DFT results

diamond cubic Si [Fd3̄m, cubic], Mn interstitial (Mnᵢ) | HSE06 | zero phonon line (electron capture at charge +2): 0.75 eV | relaxation energy (electron capture at charge +2): 0.08 eV | mean phonon energy (electron capture at charge +2): 38 meV | emission peak if radiative (electron capture at charge +2): 0.66 eV | emission width at 300 K (electron capture at charge +2): 0.17 eV
monoclinic Nb₂O₁₃Se₄ [Pc, monoclinic], W on the Nb site (W_Nb), on the 2a site, fractional coordinates 0, 0.0, 0 | r²SCAN with HSE06 band edges | zero phonon line (hole capture at charge -1): 2.52 eV | relaxation energy (hole capture at charge -1): 0.66 eV | mean phonon energy (hole capture at charge -1): 79 meV | emission peak if radiative (hole capture at charge -1): 1.86 eV | emission width at 300 K (hole capture at charge -1): 0.56 eV
monoclinic Ga₄O₈Ti [C2/m, monoclinic], Ti self-interstitial (Tiᵢ) | r²SCAN with HSE06 band edges (remark: further charges may be stable) | zero phonon line (hole capture at charge +3): 2.45 eV | relaxation energy (hole capture at charge +3): 0.99 eV | mean phonon energy (hole capture at charge +3): 64 meV | lower bound on the Huang Rhys factor (hole capture at charge +3): 15.5 | classical barrier to nonradiative capture (hole capture at charge +3): 0.54 eV | emission peak if radiative (hole capture at charge +3): 1.46 eV
AlSb [F-43m], Sb on Al's site | DD-RSH-CAM | zero phonon line (hole capture at charge 0): 0.99 eV | relaxation energy (hole capture at charge 0): 0.15 eV | mean phonon energy (hole capture at charge 0): 29 meV | emission peak if radiative (hole capture at charge 0): 0.85 eV | emission width at 300 K (hole capture at charge 0): 0.21 eV